Calculated properties

[PBEsol ΔSCF on r2SCAN+rVV10 geometries] amorphous SiO2 surface with F at an areal density of 4.1 atoms/nm², C atom (in C3H6O; bonded to 3 H and C; C-C 1.51 Å) of reacted acetone (inserted into a surface Si-O bond), surface coverage 0.69 nm⁻² (remark: not checked against measurements; one small patch, and a learned potential made the glass; the surface is metastable, as it has a lower form; other products may be lower): core-level C 1s binding-energy shift (relative to C bonded to 3 H and C in gaseous acetone) = -0.70 eV